* Al$_8$Si(101) surface (I4/mmm), film thickness 14.4 Å: DFT-HSE06 theoretical band gap 0.0 eV
* CrTiSiN (R3m): PET-OMat-S (machine-learned potential) lowest optical phonon at the zone centre (negative if imaginary) 124.1 cm⁻¹
* BiSbAs$_2$ (R3m), Ge on the Sb site, 1 out of 7: rVV10 substitution energy 0.1 eV
* Zn3Al (P4/mmm), neutral Zn vacancy (next to 4 Al and 8 Zn), 32-atom cell: DFT (LDA) (remark: doubtful) density of states within about 0.4 eV of the Fermi level 0.283 states/eV per atom
* tetragonal double perovskite strontium zinc tungstate: DFT-HSE06 theoretical band gap 4.7 eV
* NaIn2I3 (Immm), (001) surface, 21.5 Å film: DFT-HSE06 mean distance to the nearest neighbour 3.312 Å, distance between the film's outermost nuclei 19.57 Å, shortest distance between two atoms 3.127 Å
* Co$_3$PdNi$_2$ (P-6m2): DFT-r2SCAN density of states within about 0.4 eV of the Fermi level 0.967 states/eV per atom, spin polarisation near the Fermi level -70.00 %, largest spin moment on one atom 2.054 μB
* InBiO$_2$ (R-3m): DFT-HSE06 density of states within about 0.4 eV of the Fermi level 0.112 states/eV per atom
* silver indium telluride(11-20) surface (P3m1), film thickness 9.1 Å: DFT (LDA) electron affinity 4.5 eV
* Cu$_3$Ag$_3$Sn$_2$ (Pmm2): GAM theoretical band gap 0.0 eV
* Mg$_3$Sc$_4$Hf(110) surface (P4/mmm), film thickness 6.8 Å: DFT-r2SCAN mean distance to the nearest neighbour 3.069 Å, distance between the film's outermost nuclei 4.561 Å, shortest distance between two atoms 2.910 Å
* LaMn$_4$Al$_8$ (I4/mmm), neutral antisite Al on the Mn sublattice, supercell size: 26 atoms, reference: pure elements: DFT-HSE06 (remark: not the ground state; doubtful: it includes the strain energy of another functional's geometry) formation energy 0.1 eV
* MgAl$_2$Se$_4$ (I-4), neutral Al self-interstitial, supercell of 35 atoms: DFT-r2SCAN largest shift of a host atom 0.551 Å
* Rh$_5$Ni(110) surface (P4/mmm), film thickness 5.7 Å: DFT-r2SCAN surface energy 2.6 J/m²
* Sc$_5$HfN$_6$ (C2/m): optPBE-vdW density of states within about 0.4 eV of the Fermi level 0.130 states/eV per atom
* Ag2ZnIn (I4/mmm): PET-OMat-S (machine-learned potential) (remark: without LO-TO splitting) highest zone-center phonon frequency 136 cm⁻¹
* Sr$_4$TiCoO$_8$ (Cmmm), As on the O site (next to 1 Co), 1 out of 16: DFT-r2SCAN net spin moment of the cell 5 μB, largest spin moment on one atom 2.895 μB
* Cu2Ge3O8 (C2/m): DFT-r2SCAN (remark: not the ground state) volume 10 Å³ per atom
* MoPt$_3$ (P6$_3$/mmc): DFT-PBEsol volume 15 Å³ per atom
* InAl2Ga2P3As2 (Cm): DFT-r2SCAN hole mass (harmonic mean over directions) 0.251 m_e, energy of mixing from InAl4P3As2 and InGa4P3As2 in the Imm2 structure 2.485 meV/atom
* Pt8Ge (I4/mmm), (100) surface, 12.4 Å film: DFT-r2SCAN theoretical band gap 0.0 eV
* RbLiTeCl$_6$ (P312), neutral Rb self-interstitial, supercell size: 27 atoms, reference: pure elements: DFT-r2SCAN formation energy -1.5 eV
* YInV$_2$O$_8$ (I-4m2): DFT-HSE06 formation energy -2.6 eV per atom
* CoRuP$_2$(001) surface (P2$_1$/m), film thickness 11.5 Å: DFT-HSE06 work function 5.4 eV
* gamma′-Ni3Al (Pm-3m), Ge substituting for Ni, 1 in 24: MS-PBEl (remark: doubtful: it includes the strain energy of another functional's geometry) substitution energy -0.3 eV
* Y$_2$Pt$_4$Ga$_3$Si (P-4m2), In on the Si site, 1 out of 4: DFT-r2SCAN lattice constant a 4.150 Å, lattice constant c 10.58 Å, mean distance from the doped site to its 4 nearest neighbours 2.675 Å, change in volume per atom 1.338 %
* strontium carbonate (Ama2): DFT-r2SCAN formation energy -2.4 eV per atom [expt.: SrCO3 (Pnma): formation enthalpy = -1218.4 kJ/mol (298 K)]
* AgCu$_3$ (P4/nmm): vdW-DF3-opt2 (remark: doubtful: it includes the strain energy of another functional's geometry) formation energy 0.1 eV per atom
* SnAt2 (C2/m): DFT-r2SCAN mean electron effective mass 0.21 electron masses
* Y$_3$InS (Cmcm): DFT (LDA) density of states within about 0.4 eV of the Fermi level 0.786 states/eV per atom
* V2W5C2N5 (P3m1): AM05 density of states within about 0.4 eV of the Fermi level 0.328 states/eV per atom
* NbPd6Zn (P4/mmm), neutral Pd vacancy (next to 4 Nb and 8 Pd), 32-atom cell, from the pure elements: DFT-HSE06 (remark: doubtful: it includes the strain energy of another functional's geometry) formation energy 2.1 eV